Formula	Symmetry	Case	Theory	Remark	Energy of formation [eV per atom]
Sn3GaMg4Ba2	No. 115	-	PET-OMat-S (machine-learned potential)	-	-0.45
In4Ag3Ni5	No. 156	-	r²SCAN	-	0.04
Cu4Ru3	No. 160	-	GGA-PBEsol	-	0.19
TiSc4Te3	No. 221	-	GGA-PBEsol	-	-0.49
In6N5As	No. 157	-	PET-OMAD-S (machine-learned potential)	-	0.03
Sr4As2ClBr	No. 2	P-1 ordering	MACE-MPA-0 (machine-learned potential)	-	-1.69
Ga2Co2Ir2FeMn	No. 115	-	BEEF-vdW	-	-0.29
AlGa2Mn5	No. 139	-	MACE-MPA-0 (machine-learned potential)	not the ground state	-0.14
Cu5AgNi	No. 160	-	rVV10	doubtful: it includes the strain energy of another functional's geometry	0.11
RhIrW6	No. 200	-	rev-vdW-DF2	-	0.02
Cu2Ag2Pt3	No. 107	-	r²SCAN	-	-0.04
Mg2Hg2S3Te	Pmmm	-	GGA-PBEsol	-	-0.61
AuCu3AgDy	No. 160	-	GAM	doubtful: it includes the strain energy of another functional's geometry	-0.07
Ge5S2Se4Te4	No. 156	-	HSE06+D3(BJ)	doubtful: it includes the strain energy of another functional's geometry	-0.06
Ag4SrSb4	No. 87	-	r²SCAN	doubtful: it includes the strain energy of another functional's geometry	-0.09
GaBAs2	Pmc21	-	HSE	-	-0.14
NbTa3Y4O16	No. 5	-	GGA-PBEsol	-	-3.36
Au5Co	No. 65	-	PET-OMat-S (machine-learned potential)	not the ground state	0.12
ZnMgSSe	No. 186	-	PET-OMat-S (machine-learned potential)	-	-1.06
Pd5CoC2	No. 5	-	MACE-MPA-0 (machine-learned potential)	-	0.24
WHf4S4Se6	No. 156	-	PET-OMAD-S (machine-learned potential)	doubtful: it includes the strain energy of another functional's geometry	-1.20
YScCTe	P63mc	-	PET-OMAD-S (machine-learned potential)	-	-0.93
Ni5CuAl4	P4/mmm	-	LDA	doubtful: it includes the strain energy of another functional's geometry	-0.55
Al2GaMg2	No. 10	-	RPA@r2SCAN	doubtful: it includes the strain energy of another functional's geometry	-0.03